First-principles data

amorphous InGaZnO4 (cooled at 270 K/ps), H atom (of a hydroxyl; nearest O at 0.967 and 2.45 Å; its O has Ga at 1.94 Å (which has 5 O), Zn at 2.05 Å (5 O)) at interstitial H (charge -1; as a hydroxyl; nearest metals Zn at 2.4 Å, Ga at 2.4 Å, Ga at 2.8 Å, Ga at 3.4 Å and Ga at 3.6 Å) | LAK on r2SCAN geometries (remark: such values missed their lab check, which had only other elements; a learned potential made the glass; metals trap two of the electrons, and in HSE06 such forms are almost never as stable as charge +1; includes a lasting rearrangement of the glass) | ²H quadrupole coupling constant C_Q 0.299 MHz | asymmetry parameter η of the electric field gradient tensor 0.05